Calculated properties

Calculations on CaBiO3 (space group R3) with r²SCAN shifted to the HSE06 gap yield a refractive index at 589 nm (across c) of 2.30 and a refractive index at 589 nm (along c) of 2.15.
Calculations on Cl4F2K2Zr (space group C2/m) with r²SCAN+rVV10 shifted to the HSE06 gap yield a refractive index at 589 nm (nearly perpendicular to the bc plane) of 1.63, a refractive index at 589 nm (at 8° from c) of 1.74 and a refractive index at 589 nm (along b) of 1.74.
With r²SCAN+rVV10 shifted to the HSE06 gap, we obtain for Rb3KAu6S5 (space group P31m) a refractive index at 589 nm (across c) of 2.42 and a refractive index at 589 nm (along c) of 2.21.
With r²SCAN+rVV10 shifted to the HSE06 gap, we obtain for BaSm2Te4 (space group Pnma) a refractive index at 589 nm (along a) of 3.18, a refractive index at 589 nm (along b) of 3.39 and a refractive index at 589 nm (along c) of 3.28.
Calculations on aluminum tantalate (space group Pbcn) with r²SCAN shifted to the HSE06 gap yield a refractive index at 589 nm (along a) of 2.15, a refractive index at 589 nm (along b) of 2.07 and a refractive index at 589 nm (along c) of 2.09.
Calculations on BrCrLaO4 (space group C2/m) with r²SCAN shifted to the HSE06 gap yield a refractive index at 589 nm (along b) of 2.17, a refractive index at 589 nm (along c) of 2.27 and a refractive index at 589 nm (perpendicular to the bc plane) of 2.38.
Calculations on CrO24P6Ti2V3 (space group P1) with r²SCAN+U shifted to the HSE06 gap yield a refractive index at 589 nm (at 48° from c) of 1.79, a refractive index at 589 nm (at 48° from b) of 1.80 and a refractive index at 589 nm (at 25° from a) of 1.88.
Calculations on C14H20Cl2N4O4 (space group P-1) with r²SCAN+rVV10 shifted to the HSE06 gap yield a refractive index at 589 nm (at 22° from c) of 1.51, a refractive index at 589 nm (at 18° from a) of 1.81 and a refractive index at 589 nm (at 28° from b) of 2.13.
With r²SCAN+rVV10 shifted to the HSE06 gap, we obtain for Br6INp (space group C2/m) a refractive index at 589 nm (nearly perpendicular to the bc plane) of 2.02, a refractive index at 589 nm (along b) of 2.45 and a refractive index at 589 nm (at 3° from c) of 2.93.
Calculations on BiLa3O4Se3 (space group Amm2) with r²SCAN shifted to the HSE06 gap + spin-orbit coupling yield a refractive index at 589 nm (along a) of 4.31, a refractive index at 589 nm (along b) of 2.68 and a refractive index at 589 nm (along c) of 2.56.
Calculations on BiCoO8Pa2 (space group I-4) with r²SCAN+U shifted to the HSE06 gap yield a refractive index at 589 nm (across c) of 2.65 and a refractive index at 589 nm (along c) of 2.61.
With r²SCAN+rVV10 shifted to the HSE06 gap, we obtain for PdPoBr2 (space group P21/m) a refractive index at 589 nm (at 28° from c) of 4.22, a refractive index at 589 nm (along b) of 4.83 and a refractive index at 589 nm (at 49° from a) of 5.81.